Computed values

Within PBE+U, V3RbF10 (Pmma) is found to have a volume per atom of 13.7 Å³ per atom.